Computed values

Al0.75Sc0.25N:Zn,Zr (2.08 and 2.08 cat%, respectively), layered hexagonal structure with the layers fixed flat (relaxed lattice parameters and positions (zero stress), one Al34Sc12ZrZnN48 SQS, no configurational averaging) was studied in HSE06 on r2SCAN+rVV10 geometries (remark: not checked against measurements), where its VBO vs. wurtzite phase, anion-site alignment equals 1.03 eV and its lowest unoccupied level relative to that of the wurtzite phase, aligned at the anions equals -0.44 eV.

HfO2 in the tetragonal P42/nmc phase with 3.12% lanthanum and 3.12% phosphorus substitution on the cation sublattice (relaxed lattice parameters and positions (zero stress), one Hf30LaPO64 SQS, no configurational averaging) was studied in r2SCAN+rVV10 (remark: the tetragonal cell is distorted, and is tetragonal only on average), where its density (ρ) equals 10.173 g/cm^3 and its effective polar optical phonon frequency equals 207 cm-1.

the gas-phase abstraction pathway from SiCl(CH3)3 + CH3 to Si(CH3)3 + CH3Cl was studied in PW6B95-D3(BJ)//ωB97X-D3(BJ), where its ΔHr(T = 298 K) equals 135.3 kJ/mol.

Hg at a substitutional site in germanium-I (at the measured lattice, charge 0, spin 1, about C3v symmetry, nucleus: Ge with 4 Ge at 2.42 to 2.45 Å, 4.1 Å from the atom with the most spin, mean of 3 alike) was studied in r2SCAN on HSE06 geometries (remark: the ground state is unsure; probably depends on the cell's size; sensitive to the k-mesh; the isotropic part lacks core polarization), where its a_iso(⁷³Ge) equals 0.33 MHz and its uniaxial part (A∥ − A_iso)/2 of the Ge-73 hyperfine tensor equals -0.23 MHz.

Within DFT-PBEsol, interstitial C at the coincidence interface of Si-terminated CoSi2(111) with β-Si3N4(0001) (A = 0.49 nm² per solute, coincidence lattice of 4:1 surface meshes, azimuthal rotation 0°, Si3N4 strained by -1.2% and -1.2%) (remark: the same calculation in r2SCAN missed its lab check; an idealized interface, with no sites tried inside the Si3N4; it's nearly two separate defects in one place; depends on the coverage, as the cell is narrow; the fracture surfaces are metastable; holds only for this coverage, as the guest rebuilds the face; includes a transfer of charge that parted faces wouldn't have) is found to have a solute-induced change in the work of separation per solute atom in the Rice-Wang model, solute on the Si3N4 side after fracture (negative = embrittling) of -1.17 eV.

The H interstitial next to vanadium substituting for Si in 4H-silicon carbide (4H polytype, charge 0, spin 1, on the quasi-cubic site of Si, about Cs symmetry, nucleus: Si with 4 C at 1.84 to 1.93 Å, 2.73 Å from the atom with the most spin, mean of 2 alike) was studied in r2SCAN on HSE06 geometries (remark: the isotropic part lacks core polarization), where its isotropic HFCC of ²⁹Si equals -19.7 MHz and its anisotropic HF interaction constant b for ²⁹Si (defined by A∥ = a + 2b) equals -0.90 MHz.

a dangling bond of O3≡Si• type near the Si(110)/SiO2 interface (4.3 Å into the amorphous SiO2 from interface 2, total charge 0, reaction: Si• + H2O → Si-OH + H) was studied in DFT-r2SCAN (remark: one path at one site in one model; an end point may not be fully relaxed; the path dips below its end; not checked against measurements), where its energy change from the isolated neutral dangling bond and gaseous H2O to the final state equals -0.59 eV.

an O vacancy with added F near the interface of SiO2 on Si0.75Ge0.25(001) strained to Si (5.6 Å into the amorphous SiO2 from interface 1) was studied in HISS (remark: one site in one model; not checked against measurements), where its energy required to remove the F atom to a free neutral atom at fixed defect charge 0 equals 4.69 eV, its F binding energy Eb (free-atom reference, EF at the Si0.75Ge0.25 VBM, positive = bound) equals 5.59 eV, its F binding energy relative to the gas-phase atom (positive when bound, EF midway between the VBM and CBM of Si0.75Ge0.25) equals 5.00 eV and its F removal energy referenced to the free atom at EF = Ev + Eg of Si0.75Ge0.25 (positive if bound) equals 4.69 eV.